First-principles data

When an added B atom (bonded to 2 Si at 1.97 to 2.00 Å and 1 Ge at 2.08 Å; 1.2 Å into the Si0.5Ge0.5 from the interface) at a Si dangling bond (backed by two Si and one Ge, a centre of the Pb family) with B in place of the Si (charge 0; 1.2 Å into the Si0.5Ge0.5 from the interface) in a stack of SiO₂ on Si₀.₅Ge₀.₅(001) pseudomorphic to Si is calculated with DFT-HSE06 (remark: one small model of the interface; the alloy is an ordered stand-in), the net charge on B from ground-state IAO population analysis is -0.50 e. When a B atom (bonded to 3 N at 1.44 Å; 5.1 Å into the h-BN from the interface) in a stack of h-BN on monolayer MoS2 is calculated with HSE06 on HSE06+D3(BJ) geometries (remark: one small model of the interface), the net charge on B from ground-state IAO population analysis is 0.46 e.